Calculated properties

We ran DFT (LDA) on the orthorhombic TiMo3 (100) surface (Cmmm) (thickness t = 9.4 Å) (remark: doubtful: it includes the strain energy of another functional's geometry) and found that its surface energy is 3.51 J/m². When tetragonal Ti2IrCo2PtAl2 (P-4m2) is calculated with DFT-r2SCAN, the lattice constant a is 4.264 Å, the lattice constant c is 6.035 Å, the density is 9.910 g/cm³, the mean distance to the nearest neighbour is 2.603 Å and the mean distance from Pt to its 8 nearest neighbours is 2.624 Å. We ran DFT-HSE06 on the rhombohedral Zr6AlO (11-20) surface (R-3) (thickness t = 12.5 Å) (remark: doubtful: it includes the strain energy of another functional's geometry) and found that its surface energy is 2.08 J/m². We ran HISS on S_O (site 2 of 2) in monoclinic BaSn2O3 (C2/c) (on 1 of 18 sublattice sites) and found that its theoretical widest gap near the Fermi level is 1.880 eV and its theoretical gap between filled and empty levels is 1.880 eV. We ran DFT-PBEsol on V_O^× (next to 2 Si) in orthorhombic HfSnSi2O8 (Cmmm) (supercell of 24 atoms) and found that its theoretical widest gap near the Fermi level is 1.133 eV and its theoretical gap between filled and empty levels is 0.131 eV. We ran DFT-PBEsol on H_i^× in hexagonal BaAu3Ga2 (P6/mmm) (supercell of 36 atoms) and found that its density of states within about 0.4 eV of the Fermi level is 0.402 states/eV per atom. When Hg_Ga (9-fold site) in hexagonal LaPt6Ga4 (P-6m2) (on 1 of 12 sublattice sites) is calculated with MS-PBEl, the density of states within about 0.4 eV of the Fermi level is 0.407 states/eV per atom. When V_Ge^× (next to 3 Ge and 1 Si) in trigonal Ge2Si (P-3m1) (supercell of 24 atoms) is calculated with DD-RSH-CAM (remark: doubtful), the net spin moment of the cell is 0.500 μB and the largest spin moment on one atom is 0.104 μB. We ran MACE-MPA-0 (machine-learned potential) on the (010) surface of CaZnTeO5 (C2/c) (9.2 Å film) and found that its surface energy is 1.52 J/m². When LiLuSe2 (R-3m) is calculated with DFT-HSE06, the volume is 22.2 Å³ per atom. We ran DFT-PBEsol on V_Ti^× in orthorhombic ZrTiMo2Si4 (Pmm2) (32-atom cell, μ_i = μ_i(pure element)) and found that its formation energy is 3.00 eV. We ran PET-OMAD-S (machine-learned potential) on hexagonal platinum ditelluride (P63mc) (remark: doubtful: it includes the strain energy of another functional's geometry) and found that its formation energy is -0.34 eV per atom. Experiment gives PtTe2 (P-3m1) a formation enthalpy of -14 kcal/mol (298 K). When Sc_Cd in chalcopyrite cadmium germanium arsenide (on 1 of 10 sublattice sites) is calculated with SevenNet-0 (machine-learned potential), the substitution energy is -1.64 eV. When monoclinic Sc3Au2Zn4 (C2/m) is calculated with DFT-HSE06, the theoretical band gap is 0.00 eV. We ran vdW-DF3-opt2 on the rhombohedral NiB4 (11-20) surface (R-3m) (thickness t = 10.1 Å) (remark: doubtful: it includes the strain energy of another functional's geometry) and found that its surface energy is 2.56 J/m². We ran DFT (LDA) on Ni_Al (11-fold site) in trigonal Cu2Al3 (P-3m1) (on 1 of 18 sublattice sites) and found that its density of states within about 0.4 eV of the Fermi level is 0.247 states/eV per atom.